First-principles data

[PET-MAD-S 1.6 (machine-learned potential)] TiTaMoAl [P4mm], (1 1 0) slab, slab thickness = 4.6 Å: surface energy = 2.32 J/m²
[HSE06] In3Ga2P4Sb [R3m], (11-20) surface, 8.2 Å film (remark: doubtful: it includes the strain energy of another functional's geometry): surface energy = 0.46 J/m²